Calculated properties

We ran r²SCAN on Y4P2Te3 (P-43m) (remark: doubtful) and found that its reciprocal of the direction-averaged inverse hole effective mass is 0.604 m_e.
When tetragonal LaVO4 (I4_1/amd) (+1% biaxial strain parallel to (100)) is calculated with LDA (remark: doubtful), the reciprocal of the direction-averaged inverse hole effective mass is 1.438 m_e.
We ran PBE+D3(BJ) on NaLiB2O4 (I-4) (uniaxial strain ε = -3.6% along [110]) (remark: doubtful) and found that its reciprocal of the direction-averaged inverse hole effective mass is 3.999 m_e.
When KScF4 (I-4m2) is calculated with SCAN, the reciprocal of the direction-averaged inverse hole effective mass is 3.804 m_e.